Simulation summary

crystal; symmetry; system; method; remark; result
RuSi (ruthenium monosilicide); Pm-3m, #221; potassium diffusion via vacancies, substitutional on the Ru site, paired with a Ru vacancy, chemical potentials limited by the elemental phases or spontaneous vacancy formation, competing compounds neglected; DFT (r2SCAN); "this method missed its lab check; may not be converged with the cell's size; an upper bound; diffusion in real samples may be far faster"; "Ru-rich activation energy for diffusion via equilibrium vacancies 3.55 eV; Si-rich activation energy for diffusion via equilibrium vacancies 3.28 eV"
gaseous In(OH)2; -; name: dihydroxoindium; binary-encounter-Bethe (BEB) theory on G0W0 levels//ωB97X-D3(BJ); not checked against measurements; electron energy at the ionization cross section maximum 90 eV